Calculated properties

copper monochloride (CuCl) in I4$_{1}$/amd by DFT-PBE => calculated E$_{gap}$ 1.89 eV; vs experimental value: CuCl (F-43m): band gap 3.4 eV
C2 Ge4 Pb1 Si5 in Cm, biaxial ε$_{∥}$ = +1%, (001) plane by SCAN => calculated E$_{gap}$ 0.00 eV
ordered Mg$_{0.2}$Zn$_{0.8}$S$_{0.6}$Se$_{0.4}$ in R3m by PW91 => calculated E$_{gap}$ 1.40 eV
BiSbSe3, sheet, +2% biaxial strain in its plane by HSEsol => calculated E$_{gap}$ 0.77 eV
ordered Mg$_{0.5}$Zn$_{0.5}$SiO$_{3}$ in R3 by DFT-PBE => calculated E$_{gap}$ 4.31 eV
Na1 Sc1 Sn1 in F$\bar{4}$3m by DFT (r2SCAN) => calculated E$_{gap}$ 0.00 eV
Al3 As2 Sb1 in Imm2, under uniaxial strain of +2% in the [010] direction, other dimensions fixed by HSE06@PBE => calculated E$_{gap}$ 1.57 eV
Ge1 S4 Sb2 in R3m, -0.5% uniaxial strain parallel to [0001] by rVV10 => calculated E$_{gap}$ 0.22 eV
Ni2 Pt1 in Immm by DFT-PBEsol => calculated E$_{gap}$ 0.00 eV
Cl2 La1 P2 Ta1 in R$\bar{3}$m by rev-vdW-DF2 => calculated E$_{gap}$ 0.00 eV
WMo3S8 in P-6m2 by HSEsol => calculated E$_{gap}$ 1.30 eV
titanium(IV) oxide (TiO$_{2}$) in P6$_{4}$22, -3% biaxial strain parallel to (0001), zero out-of-plane strain by GFN1-xTB (tight binding) => calculated E$_{gap}$ 3.19 eV; vs experimental value: unstrained TiO2 (phase not stated): band gap 3.0 eV (bulk)
tetragonal calcium titanium trioxide perovskite, under uniaxial strain of +2.25% in the [100] direction, other dimensions fixed by DFT-PBE => calculated E$_{gap}$ 2.22 eV; vs experimental value: unstrained CaTiO3 (Pnma): band gap 3.6 eV (approximate)
Bi1 Sb7 Te12 in R3m, +2% biaxial strain parallel to (0001), zero out-of-plane strain by PBE+D3 => calculated E$_{gap}$ 0.00 eV
B1 silver monochloride, -1.6% uniaxial strain parallel to [001] by DFT-PBE => calculated E$_{gap}$ 0.85 eV; vs experimental value: unstrained AgCl (Fm-3m): band gap 3.2 eV (indirect)
Hg7S4Se3 in R3m by optB88-vdW => calculated E$_{gap}$ 0.00 eV